We ran r2SCAN meta-GGA on N at a vacancy of W near W on Si's site in tetragonal pentatungsten trisilicide (I4/mcm) (replacing one 8h Si atom) and found that its displacement of the N atom from the nearest ideal W lattice site is 1.31 Å.